DFT results

Calculations on PdPtSe2Te2 [P3m1] with DFT (PBEsol) yield a formation energy per atom of -0.4 eV/atom.
With PET-OMat-S (machine-learned potential), we obtain for Bi3Sb2Te5 [R-3m] (under an applied pressure of 3 GPa) a mean atomic volume of 30 A^3/atom.